First-principles data

We ran r2SCAN meta-GGA on Sr6IrAu3 (space group P21/c) and found that its mean net atomic charge of Sr from Bader analysis is 1.25 e, its mean net atomic charge of Ir from Bader analysis is -2.41 e and its mean net atomic charge of Au from Bader analysis is -1.70 e.
When palladium zinc boride (Pd6Zn2B) (space group Fm-3m, no. 225) is calculated with r2SCAN meta-GGA, the mean net atomic charge of Pd from Bader analysis is -0.26 e, the mean net atomic charge of Zn from Bader analysis is 0.58 e and the mean net atomic charge of B from Bader analysis is 0.41 e.
We ran r2SCAN meta-GGA on MnCo5 (space group Cmmm) and found that its mean net atomic charge of Mn from Bader analysis is 0.45 e and its mean net atomic charge of Co from Bader analysis is -0.09 e.
We ran r2SCAN meta-GGA on the Ti-Nb-Ru compound TiNbRu2 (space group P4/mmm, no. 123) and found that its mean net atomic charge of Ti from Bader analysis is 1.45 e, its mean net atomic charge of Nb from Bader analysis is 1.09 e and its mean net atomic charge of Ru from Bader analysis is -1.27 e.
When LaAuAl (space group P-6m2) is calculated with r2SCAN meta-GGA, the mean net atomic charge of La from Bader analysis is 1.51 e, the mean net atomic charge of Au from Bader analysis is -2.13 e and the mean net atomic charge of Al from Bader analysis is 0.63 e.
We ran r2SCAN+rVV10 on Li2S·5H2O (space group Cmcm, no. 63) and found that its mean net atomic charge of Li from Bader analysis is 0.91 e, its mean net atomic charge of O from Bader analysis is -1.27 e, its mean net atomic charge of H from Bader analysis is 0.58 e and its mean net atomic charge of S from Bader analysis is -1.29 e.
When Y2W2Si2C (space group C2/m, no. 12) is calculated with r2SCAN meta-GGA, the mean net atomic charge of Y from Bader analysis is 1.71 e, the mean net atomic charge of W from Bader analysis is 0.24 e, the mean net atomic charge of Si from Bader analysis is -1.05 e and the mean net atomic charge of C from Bader analysis is -1.81 e.
When Y8Ge3PSe3 (space group R-3m, no. 166) is calculated with r2SCAN+rVV10, the mean net atomic charge of Y from Bader analysis is 1.64 e, the mean net atomic charge of Ge from Bader analysis is -2.15 e, the mean net atomic charge of P from Bader analysis is -1.95 e and the mean net atomic charge of Se from Bader analysis is -1.54 e.
We ran r2SCAN+rVV10 on ordered CsMg0.5Zn0.5P (space group Ibam, no. 72) and found that its mean net atomic charge of Cs from Bader analysis is 0.68 e, its mean net atomic charge of Mg from Bader analysis is 1.61 e, its mean net atomic charge of Zn from Bader analysis is 0.57 e and its mean net atomic charge of P from Bader analysis is -1.77 e.
We ran r2SCAN meta-GGA on Y2Ru2CP2 (space group C2/m) and found that its mean net atomic charge of Y from Bader analysis is 1.74 e, its mean net atomic charge of Ru from Bader analysis is -0.14 e, its mean net atomic charge of C from Bader analysis is -1.26 e and its mean net atomic charge of P from Bader analysis is -0.98 e.
When La2OS2 (space group Ibam, no. 72) is calculated with r2SCAN meta-GGA, the mean net atomic charge of La from Bader analysis is 2.01 e, the mean net atomic charge of O from Bader analysis is -1.34 e and the mean net atomic charge of S from Bader analysis is -1.34 e.
When titanium oxide (TiO2) (space group I4/mmm, no. 139) is calculated with r2SCAN meta-GGA, the mean net atomic charge of Ti from Bader analysis is 2.34 e and the mean net atomic charge of O from Bader analysis is -1.17 e.